Computed values

c-In2O3, Ba replacing In (BaIn), Wyckoff 8a site with 6 O neighbours, mean distance 2.18 Å, chemical potentials set to the elemental phases by HSE06 (remark: a lower state may be missing; not checked against measurements) → formation energy with the Fermi level at midgap 1.04 eV, ground-state defect charge for EF − EV = Eg/2 -1 e, defect formation energy of the +3 charge state for EF at the valence band edge -0.06 eV, defect formation energy of the 0 charge state for EF at the valence band edge 1.59 eV, defect formation energy of the -1 charge state for EF at the valence band edge 2.35 eV
second transition state in the aqueous cleavage of the Si-N bond of Si(OH)3-N(SiH3)2 (a cluster model of silicon nitride) by HF2⁻ with NH4⁺, 3 further explicit waters, etchant at 1 mol/L, its parts already together, associative path; at this point: H transfer by B3LYP-D4/C-PCM → Si–N_LG distance (LG: leaving group) 1.831 Å, imaginary-mode frequency νi (magnitude) 448 cm⁻¹
reaction SiH2SiH2* → 2 SiH2* on Mo/Si-terminated tetragonal MoSi2(110) by r2SCAN+rVV10//rev-vdW-DF2 (remark: the same calculation in rev-vdW-DF2 missed its lab check) → activation energy from the adsorbed reactant 0.51 eV
gaseous MoH(OSi(NH2)3)(CO)5 by ωB97X-D3(BJ) → magnitude of the dipole moment 1.88 D
beta-Ga2O3, Ga vacancy (VGa), charge 0, spin 1/2, on the Ga site with 4 O at a mean 1.84 Å, about C1 symmetry, nucleus: Ga with 4 O at 1.80 to 1.99 Å, 2.76 Å from the atom with the most spin by PBEsol on HSE06 geometries (remark: this charge is never the stable one; the isotropic part lacks core polarization) → isotropic hyperfine parameter a(⁶⁹Ga) -30.2 MHz, Ga-69 dipolar hyperfine constant A_dip (A∥ = A_iso + 2A_dip) 1.54 MHz
Me2NH/Cu(111) (clean surface), undissociated, 1.14 molecules/nm² by vdW-DF2 → shortest bond from adsorbate N to surface Cu 2.28 Å
gas-phase dissociative electron attachment e⁻ + AlH(SiMe3) → Al(SiMe3)⁻ + H by PBE0-D3(BJ)//ωB97X-D3(BJ) (remark: not checked against measurements) → thermochemical reaction threshold ΔE(0 K) 1.68 eV
Ru(0001)-p(2×2)-O (θ = 1/4, hcp sites), Ru atom (in C7H5O2Ru; bonded to 7 C, and to 2 Ru of the surface) of reacted RuCpEt(CO)2 (split into C7H5O2Ru (on Ru) and C2H5 (on Ru)), surface concentration Γ = 0.99 nm⁻² by RPBE ΔSCF on r2SCAN+rVV10 geometries (remark: its lab check passed, but had no case like this; other products may be lower; less sure for a transition metal in a compound) → binding energy Eb of the ruthenium 3d5/2 level with respect to the Fermi energy after calibration to one experimental line 280.35 eV, binding energy offset of the ruthenium 3d5/2 photoemission peak from the substrate's own peak 0.36 eV
O-terminated TiN(111) (1 ML of O on the sites of the next N layer, with H on one third of the O atoms), Cl atom (bonded to Al; accepting an H bond from O; one of 3 alike) of intact adsorbed AlCl3, surface concentration Γ = 1.08 nm⁻² by RPBE ΔSCF on r2SCAN+rVV10 geometries (remark: its lab check passed, but had no case like this; an idealized termination) → binding energy Eb of the chlorine 2p3/2 level with respect to the Fermi energy after calibration to one experimental line 199.60 eV
Ge–Si scission in SiGe by F⁻(aq) with NH4⁺(aq) (cluster model: GeH2(SiH3)-SiH3), explicit solvation by 3 extra waters, 1 molar etchant in preassociated form, direct channel, not via an adduct by r2SCAN-D4/SMD//B3LYP-D4 (remark: this method missed its lab check) → G(reactant complex) − G(separated reactants) at 25 °C 30.5 kJ/mol, Gibbs energy of the first transition state relative to the separated reactants (Ge-F forms, Ge-O forms and Ge-Si breaks, 25 °C) 176.2 kJ/mol, relative Gibbs energy ΔG of the intermediate (bond cleaved, incoming group bound to the central atom, 25 °C, separated reactants as zero) 172.1 kJ/mol, G(TS2) − G(separated reactants) for H transfer at 25 °C 164.2 kJ/mol, ΔG of the product complex vs. separated reactants (25 °C) 61.7 kJ/mol
monoclinic HfO2 [P21/c, monoclinic], H in an interstitial position adjacent to N in an interstitial position (H_i–N_i), charge +1, spin 1/2, about C1 symmetry, nucleus: O with 3 Hf at 2.05 to 2.16 Å, 2.4 Å from the atom with the most spin by HSE06 (remark: this charge is never the stable one) → ¹⁷O isotropic hyperfine coupling constant -22.3 MHz, axial component of the ¹⁷O hyperfine tensor, (A∥ − A_iso)/2 -16.4 MHz, CQ(¹⁷O) 0.63 MHz, electric field gradient asymmetry parameter 0.68, net unpaired spin inside the atomic Voronoi polyhedron 0.093 electrons, Ns↑ − Ns↓ in the atom's PAW sphere 0.003 electrons
B–F bond cleavage in [B(OH)2F–F]⁻ via acid hydrolysis with aqueous H3O⁺, dissociative reaction path, 1 M etchant, 3 added explicit waters by B3LYP-D4/C-PCM (remark: this method missed its lab check) → G(top) − G(bottom) at 25 °C for the two points that set the ωB97M-V barrier 42.4 kJ/mol
SiO2 (amorphous, surface OH: 4.1 nm⁻²), band of the Si-O stretch of OH bonded to Si (mixed with the motion of the slab's own bonds; bend of OH bonded to Si; 6 modes per cell) at the reacting site before the step O-H* + O-MoCl4* → (O)2MoCl3* + HCl (earlier: MoCl5 binds at O-H and loses Cl as HCl), 1.5 nm² per periodic cell by r2SCAN+rVV10 (remark: not checked against measurements; one small patch, and a learned potential made the glass) → infrared intensity I⊥ (per cell, field perpendicular to the surface plane) 520 km/mol
the gas-phase reaction Rh(hfac)3 → Rh(hfac)2 + hfac, hfac: hexafluoroacetylacetonato by a collision-limit estimate on ωB97M-V//PBE0-D3(BJ) (remark: not checked against measurements) → log₁₀ of the upper-bound high-pressure-limit rate coefficient in s⁻¹ at 200 °C -9.8, log₁₀ of the upper-bound high-pressure-limit rate coefficient in s⁻¹ at 300 °C -4.2, log₁₀ of the upper-bound high-pressure-limit rate coefficient in s⁻¹ at 400 °C -0.2
phosphorus-doped oxide (PSG) with 1 P per 8 Si (Si32P4O74 cell), one HF molecule, lowest-energy solute site in one amorphous cell, centred 2.61 Å from the nearest atom of the solute-free host, minimum solute–host separation r(H–O) = 1.53 Å by r2SCAN+rVV10 (remark: not checked against measurements; the glass is a bond-switching model) → solution energy (relative to the free gas, negative if bound) -0.74 eV, zero-point vibrational energy (ZPVE) correction to the solution energy 0.08 eV
monoclinic ZrO2 [P21/c, monoclinic], N in an interstitial position (N_i), charge +2, spin 1/2, about C1 symmetry, nucleus: O with 1 N at 1.36 Å and 3 Zr at 2.26 to 2.44 Å, 1.36 Å from the atom with the most spin by HSE06 → ¹⁷O isotropic hyperfine coupling constant -14.6 MHz, axial component of the ¹⁷O hyperfine tensor, (A∥ − A_iso)/2 -22.7 MHz, CQ(¹⁷O) -11.9 MHz, electric field gradient asymmetry parameter 0.39, net unpaired spin inside the atomic Voronoi polyhedron 0.117 electrons, Ns↑ − Ns↓ in the atom's PAW sphere 0.002 electrons